Calculated properties

Within PBE0, Sr23ZnZr4O32 (Cm) is found to have a theoretical band gap E_g of 5.69 eV.

Within HSE06, tetragonal bismuth zinc oxide Bi₂ZnO₄ (P4/ncc) is found to have a theoretical band gap E_g of 3.52 eV.

Within DD-RSH-CAM with spin-orbit coupling, monoclinic Mg₁₆Cd₇SnSe₈S₁₆ (Pm) is found to have a theoretical band gap E_g of 2.60 eV.

trigonal cadmium telluride CdTe₃ (P3̄m1) was studied in r²SCAN+D4, where its theoretical band gap E_g equals 0.00 eV.